defect chalcopyrite CdIn2Se4 in I-4 by r2SCAN+rVV10 -> Cd 4d electron count per atom (filled states) 10, normalized first moment of the occupied Cd 4d projected density of states about the VBM -7.81 eV, In 5s electron count per atom (filled states) 1.0, normalized first moment of the occupied In 5s projected density of states about the VBM -5.76 eV, In 5p electron count per atom (filled states) 1.6, Se 4p electron count per atom (filled states) 4.7
La1 Ni4 Y1 in F-43m by r2SCAN meta-GGA -> La 5d electron count per atom (filled states) 2.8, E_F-referenced center of mass of the occupied La 5d partial DOS -2.69 eV, La 4f electron count per atom (filled states) 0.3, E_F-referenced center of mass of the occupied La 4f partial DOS -1.87 eV, Y 4d electron count per atom (filled states) 2.2, E_F-referenced center of mass of the occupied Y 4d partial DOS -2.75 eV
Ag4 F1 Se2 in Cmcm by r2SCAN meta-GGA -> Ag 4d electron count per atom (filled states) 9.8, E_F-referenced center of mass of the occupied Ag 4d partial DOS -3.61 eV, Se 4p electron count per atom (filled states) 4.7, E_F-referenced center of mass of the occupied Se 4p partial DOS -3.01 eV, F 2p electron count per atom (filled states) 5.7, E_F-referenced center of mass of the occupied F 2p partial DOS -4.14 eV
Cu1 Ga3 La4 in P4/mmm by r2SCAN meta-GGA -> Ga 4s electron count per atom (filled states) 1.2, E_F-referenced center of mass of the occupied Ga 4s partial DOS -5.82 eV, Ga 4p electron count per atom (filled states) 1.9, E_F-referenced center of mass of the occupied Ga 4p partial DOS -1.35 eV
cubic double perovskite strontium zinc tungstate by r2SCAN meta-GGA -> Zn 3d electron count per atom (filled states) 9.9, normalized first moment of the occupied Zn 3d projected density of states about the VBM -3.98 eV, W 5d electron count per atom (filled states) 3.1, normalized first moment of the occupied W 5d projected density of states about the VBM -4.56 eV, O 2p electron count per atom (filled states) 5.1, normalized first moment of the occupied O 2p projected density of states about the VBM -2.43 eV
Ga1 In1 La1 in Imma by r2SCAN meta-GGA -> La 5d electron count per atom (filled states) 2.0, E_F-referenced center of mass of the occupied La 5d partial DOS -1.59 eV, La 4f electron count per atom (filled states) 0.1, E_F-referenced center of mass of the occupied La 4f partial DOS -1.30 eV, In 5s electron count per atom (filled states) 1.0, E_F-referenced center of mass of the occupied In 5s partial DOS -6.03 eV
C2H6N2O in P2_12_12_1 by r2SCAN+rVV10 -> C 2p electron count per atom (filled states) 2.6, normalized first moment of the occupied C 2p projected density of states about the VBM -5.25 eV, H 1s electron count per atom (filled states) 0.5, normalized first moment of the occupied H 1s projected density of states about the VBM -6.19 eV, O 2p electron count per atom (filled states) 4.5, normalized first moment of the occupied O 2p projected density of states about the VBM -4.44 eV
MgV4O4(PO4)4 in P-1 by r2SCAN+U -> V 3d electron count per atom (filled states) 2.9, normalized first moment of the occupied V 3d projected density of states about the VBM -3.97 eV, P 3p electron count per atom (filled states) 1.0, normalized first moment of the occupied P 3p projected density of states about the VBM -6.06 eV, O 2p electron count per atom (filled states) 4.9, normalized first moment of the occupied O 2p projected density of states about the VBM -3.62 eV
C2H7NS in Cc by r2SCAN+rVV10 -> C 2p electron count per atom (filled states) 2.9, normalized first moment of the occupied C 2p projected density of states about the VBM -5.85 eV, H 1s electron count per atom (filled states) 0.6, normalized first moment of the occupied H 1s projected density of states about the VBM -6.52 eV, N 2p electron count per atom (filled states) 3.7, normalized first moment of the occupied N 2p projected density of states about the VBM -7.99 eV
C19H16ClRh in C2 by r2SCAN+rVV10 -> Rh 4d electron count per atom (filled states) 7.9, normalized first moment of the occupied Rh 4d projected density of states about the VBM -1.56 eV, C 2p electron count per atom (filled states) 3.1, H 1s electron count per atom (filled states) 0.7, normalized first moment of the occupied H 1s projected density of states about the VBM -6.42 eV, Cl 3p electron count per atom (filled states) 5.5
Bi1 Cu1 O2 in Immm by r2SCAN meta-GGA -> Bi 6s electron count per atom (filled states) 1.8, normalized first moment of the occupied Bi 6s projected density of states about the VBM -9.34 eV, Bi 6p electron count per atom (filled states) 1.4, normalized first moment of the occupied Bi 6p projected density of states about the VBM -4.63 eV, Cu 3d electron count per atom (filled states) 9.6, normalized first moment of the occupied Cu 3d projected density of states about the VBM -1.74 eV
La2Zn15In2 in R-3m by r2SCAN meta-GGA -> In 5s electron count per atom (filled states) 1.4, E_F-referenced center of mass of the occupied In 5s partial DOS -6.50 eV, In 5p electron count per atom (filled states) 3.2, E_F-referenced center of mass of the occupied In 5p partial DOS -3.92 eV